PBE run on Dy-Fe-Sn compound Dy3Fe6Sn2 (Im-3m, cubic) (remark: 4f levels left out) finished: calculated gap between filled and empty bands at the mesh's k-points, which can be wider than the band gap (0 if under 0.1 eV) = 0.00 eV
r²SCAN run on platinum manganese iron oxide (PtMnFeO4) (Imma, orthorhombic) finished: calculated gap between filled and empty bands at the mesh's k-points, which can be wider than the band gap (0 if under 0.1 eV) = 0.00 eV
PBE+U run on strontium chromium nickel oxide (Sr3CrNiO6) (R-3c, rhombohedral) finished: calculated gap between filled and empty bands at the mesh's k-points, which can be wider than the band gap (0 if under 0.1 eV) = 1.20 eV
PBE run on Mn2RhCo5B2 (P4/mbm) finished: calculated gap between filled and empty bands at the mesh's k-points, which can be wider than the band gap (0 if under 0.1 eV) = 0.00 eV
PBE+U run on magnesium iron mercury oxide (MgFe3Hg3O8) (C2/m, monoclinic) finished: calculated gap between filled and empty bands at the mesh's k-points, which can be wider than the band gap (0 if under 0.1 eV) = 0.00 eV
PBE run on vanadium ruthenium germanide (V4Ru11Ge5) (R-3m, rhombohedral) finished: calculated gap between filled and empty bands at the mesh's k-points, which can be wider than the band gap (0 if under 0.1 eV) = 0.00 eV
PBE run on dysprosium nickel boride (DyNi4B4) (P4_2/nmc, tetragonal) (remark: 4f levels left out) finished: calculated gap between filled and empty bands at the mesh's k-points, which can be wider than the band gap (0 if under 0.1 eV) = 0.00 eV
r²SCAN run on Li5Cu2Ni5O12 (C2) finished: calculated gap between filled and empty bands at the mesh's k-points, which can be wider than the band gap (0 if under 0.1 eV) = 0.00 eV
r²SCAN run on bismuth manganese oxide (Bi4MnO8) (P6_3mc, hexagonal) finished: calculated gap between filled and empty bands at the mesh's k-points, which can be wider than the band gap (0 if under 0.1 eV) = 0.00 eV
r²SCAN run on rubidium manganese oxide (Rb6MnO4) (P6_3mc, hexagonal) finished: calculated gap between filled and empty bands at the mesh's k-points, which can be wider than the band gap (0 if under 0.1 eV) = 0.62 eV
PBE+U run on rubidium magnesium iron fluoride (Rb3Mg2FeF9) (P6_3/mmc, hexagonal) finished: calculated gap between filled and empty bands at the mesh's k-points, which can be wider than the band gap (0 if under 0.1 eV) = 4.11 eV
PBE+U run on copper vanadium oxide (Cu4V2O7) (C222_1, orthorhombic) finished: calculated gap between filled and empty bands at the mesh's k-points, which can be wider than the band gap (0 if under 0.1 eV) = 0.83 eV
PBE run on Er4Mn3Sn8 (Pmm2) (remark: 4f levels left out) finished: calculated gap between filled and empty bands at the mesh's k-points, which can be wider than the band gap (0 if under 0.1 eV) = 0.00 eV
PBE+U run on magnesium nickel oxide (MgNi5O8) (F-43m, cubic) finished: calculated gap between filled and empty bands at the mesh's k-points, which can be wider than the band gap (0 if under 0.1 eV) = 0.00 eV
PBE run on Ta-Cr-Mn compound Ta4Cr3Mn5 (P-6m2, hexagonal) finished: calculated gap between filled and empty bands at the mesh's k-points, which can be wider than the band gap (0 if under 0.1 eV) = 0.00 eV
r²SCAN run on Co5SbO8 (R-3m) finished: calculated gap between filled and empty bands at the mesh's k-points, which can be wider than the band gap (0 if under 0.1 eV) = 0.00 eV
PBE run on Y2Co2In (P4/mbm) finished: calculated gap between filled and empty bands at the mesh's k-points, which can be wider than the band gap (0 if under 0.1 eV) = 0.00 eV
PBE run on Ba-Mn-Ni-Al compound BaMn6Ni2Al3 (P6/mmm, hexagonal) finished: calculated gap between filled and empty bands at the mesh's k-points, which can be wider than the band gap (0 if under 0.1 eV) = 0.00 eV
r²SCAN run on chromium tin oxide (CrSn9O20) (C2/m, monoclinic) finished: calculated gap between filled and empty bands at the mesh's k-points, which can be wider than the band gap (0 if under 0.1 eV) = 0.51 eV
PBE run on lanthanum iron boride (LaFeB2) (P4_1, tetragonal) finished: calculated gap between filled and empty bands at the mesh's k-points, which can be wider than the band gap (0 if under 0.1 eV) = 0.00 eV
PBE run on Ca-Mn-Al compound CaMn4Al8 (I4/mmm, tetragonal) finished: calculated gap between filled and empty bands at the mesh's k-points, which can be wider than the band gap (0 if under 0.1 eV) = 0.00 eV
r²SCAN run on Li8NiO5F (P63) finished: calculated gap between filled and empty bands at the mesh's k-points, which can be wider than the band gap (0 if under 0.1 eV) = 1.94 eV
PBE+U run on cesium rubidium manganese fluoride (CsRbMn2F8) (P4/nmm, tetragonal) finished: calculated gap between filled and empty bands at the mesh's k-points, which can be wider than the band gap (0 if under 0.1 eV) = 0.50 eV
PBE+U run on lithium bismuth manganese oxide (LiBiMnO4) (Imma, orthorhombic) finished: calculated gap between filled and empty bands at the mesh's k-points, which can be wider than the band gap (0 if under 0.1 eV) = 0.00 eV